{"compound": "reaction HfF2(g) + e⁻ → HfF⁺(g) + F⁻(g) + e⁻", "method": "B2GP-PLYP-D3(BJ)//ωB97X-D3(BJ)", "remark": "not checked against measurements; the spin-orbit correction may lower a closed shell slightly too much", "thermochemical threshold energy at 0 K [eV]": 10.55}
{"compound": "the gas-phase dissociative ionization e⁻ + Al(NCO)2 → Al(NCO) + NCO⁺ + 2 e⁻", "method": "r²SCAN-D4//ωB97X-D3(BJ)", "remark": "not checked against measurements", "thermochemical threshold energy at 0 K [eV]": 15.19}
{"compound": "dissociative electron capture by gaseous SiHCl to give SiCl + H⁻", "method": "B2GP-PLYP-D3(BJ)//ωB97X-D3(BJ)", "remark": "not checked against measurements", "thermochemical threshold energy at 0 K [eV]": 2.50}
{"compound": "gas-phase dissociative ionization e⁻ + CF3C≡CH → CF2CCH⁺ + F + 2 e⁻", "system": "parent molecule: 3,3,3-trifluoropropyne", "method": "CCSD(T)//ωB97X-D3(BJ)", "thermochemical threshold energy at 0 K [eV]": 13.21}
{"compound": "the gas-phase dissociative ionization e⁻ + IrCp(CO)(OH2) → IrCp(CO) + H2O⁺ + 2 e⁻", "method": "ωB97M-V//ωB97X-D3(BJ)", "remark": "not checked against measurements; a ground state's spin is unsure", "thermochemical threshold energy at 0 K [eV]": 13.32}
{"compound": "the gas-phase dissociative ionization e⁻ + NbF5(PH3) → NbF4(PH3) + F⁺ + 2 e⁻", "method": "PBE0-D3(BJ)//ωB97X-D3(BJ)", "remark": "not checked against measurements", "thermochemical threshold energy at 0 K [eV]": 22.60}
{"compound": "fragmentation of a free SrH molecule into atomic strontium and the H⁻ anion upon electron capture", "method": "ωB97M-V//ωB97X-D3(BJ)", "remark": "not checked against measurements", "thermochemical threshold energy at 0 K [eV]": 0.88}
{"compound": "gas-phase dissociative electron attachment e⁻ + SiH(NMe2)3 → SiH(NMe2)2⁻ + NMe2", "method": "PBE0-D3(BJ)//ωB97X-D3(BJ)", "remark": "not checked against measurements", "thermochemical threshold energy at 0 K [eV]": 2.98}
{"compound": "the gas-phase dissociative electron attachment e⁻ + InOI → InI + O⁻", "method": "r²SCAN-D4//ωB97X-D3(BJ)", "remark": "not checked against measurements", "thermochemical threshold energy at 0 K [eV]": 1.04}
{"compound": "the gas-phase ion-pair formation e⁻ + TaMe2 → TaMe⁺ + CH3⁻ + e⁻", "method": "PBE0-D3(BJ)//ωB97X-D3(BJ)", "remark": "not checked against measurements", "thermochemical threshold energy at 0 K [eV]": 9.90}
{"compound": "gas-phase dissociative ionization e⁻ + IrCp(C2Me2)(CO) → Ir(C2Me2)(CO)⁺ + Cp + 2 e⁻", "system": "C2Me2: 2-butyne", "method": "r²SCAN-D4//ωB97X-D3(BJ)", "remark": "not checked against measurements", "thermochemical threshold energy at 0 K [eV]": 10.57}
{"compound": "gas-phase ion-pair formation e⁻ + GaMe2(OSiMe3) → GaMe(OSiMe3)⁺ + CH3⁻ + e⁻", "method": "PBE0-D3(BJ)//ωB97X-D3(BJ)", "remark": "not checked against measurements", "thermochemical threshold energy at 0 K [eV]": 9.45}
{"compound": "the gas-phase dissociative ionization e⁻ + ZnMe2(NHMe2) → ZnMe2⁺ + HNMe2 + 2 e⁻", "method": "ωB97M-V//ωB97X-D3(BJ)", "remark": "not checked against measurements", "thermochemical threshold energy at 0 K [eV]": 9.42}
{"compound": "gas-phase dissociative ionization e⁻ + RhCp(OH2) → Rh(OH2) + Cp⁺ + 2 e⁻", "method": "r²SCAN-D4//ωB97X-D3(BJ)", "remark": "not checked against measurements; a ground state's spin is unsure", "thermochemical threshold energy at 0 K [eV]": 11.75}
{"compound": "dissociative electron capture by gaseous ZrHCl3 to give ZrHCl2 + Cl⁻", "method": "B2GP-PLYP-D3(BJ)//ωB97X-D3(BJ)", "remark": "not checked against measurements", "thermochemical threshold energy at 0 K [eV]": 1.62}
{"compound": "gas-phase ion-pair process e⁻ + SiH(NH2)3 → SiH(NH2)2⁺ + NH2⁻ + e⁻", "method": "B2GP-PLYP-D3(BJ)//ωB97X-D3(BJ)", "remark": "not checked against measurements", "thermochemical threshold energy at 0 K [eV]": 9.83}
{"compound": "process e⁻ + C2F5I → CF2I⁻ + CF3 (DEA, gas phase)", "system": "parent molecule: pentafluoroiodoethane", "method": "r²SCAN-D4//ωB97X-D3(BJ)", "remark": "not checked against measurements", "thermochemical threshold energy at 0 K [eV]": 1.19}
{"compound": "gas-phase dissociative ionization e⁻ + SeCl(OMe) → Se(OMe) + Cl⁺ + 2 e⁻", "method": "B2GP-PLYP-D3(BJ)//ωB97X-D3(BJ)", "remark": "not checked against measurements", "thermochemical threshold energy at 0 K [eV]": 15.45}
{"compound": "the gas-phase dissociative electron attachment e⁻ + SiPh → Si⁻ + Ph", "method": "PBE0-D3(BJ)//ωB97X-D3(BJ)", "remark": "not checked against measurements", "thermochemical threshold energy at 0 K [eV]": 2.09}
{"compound": "gas-phase electron-impact dissociative ionization MnH(CO) + e⁻ → H⁺ + Mn(CO) + 2e⁻", "method": "CCSD(T)//ωB97X-D3(BJ)", "remark": "not checked against measurements; spin-contaminated; a ligand is only loosely held, with no true bond", "thermochemical threshold energy at 0 K [eV]": 15.64}
{"compound": "gas-phase dissociative ionization e⁻ + IrH(chd) → Ir(chd) + H⁺ + 2 e⁻", "system": "chd: 1,3-cyclohexadiene", "method": "ωB97M-V//ωB97X-D3(BJ)", "remark": "not checked against measurements", "thermochemical threshold energy at 0 K [eV]": 17.27}
{"compound": "the gas-phase dissociative ionization e⁻ + GeCl(OMe) → Ge(OMe)⁺ + Cl + 2 e⁻", "method": "CCSD(T)//ωB97X-D3(BJ)", "remark": "not checked against measurements", "thermochemical threshold energy at 0 K [eV]": 10.73}
{"compound": "gas-phase dissociative electron attachment e⁻ + tmeda → (CH3)2NCH2CH2 + NMe2⁻", "system": "parent molecule: tetramethylethylenediamine", "method": "PBE0-D3(BJ)//ωB97X-D3(BJ)", "remark": "not checked against measurements", "thermochemical threshold energy at 0 K [eV]": 2.70}
{"compound": "the gas-phase ion-pair formation e⁻ + HfMeF3 → HfF3⁺ + CH3⁻ + e⁻", "method": "PBE0-D3(BJ)//ωB97X-D3(BJ)", "remark": "not checked against measurements", "thermochemical threshold energy at 0 K [eV]": 11.49}